{"compound": "low-density non-crystalline InGaZnO₄ (mass density 5.24 g/cm³)", "system": "O atom (bonded to 3 In at 2.15 to 2.17 Å), melt-quench model no. 7, without defects", "method": "LAK on r2SCAN geometries", "remark": "such values missed their lab check; a learned potential made the glass", "quadrupole coupling C_Q of ¹⁷O [MHz]": 4.54}